Calculated properties

PBE0 run on Bi1 Ga2 S4 Sb1 (P2/m) (remark: doubtful: it includes the strain energy of another functional's geometry) finished: mixing energy relative to GaBiS₂ and GaSbS₂ in the R3̄m structure = 1.347 meV atom⁻¹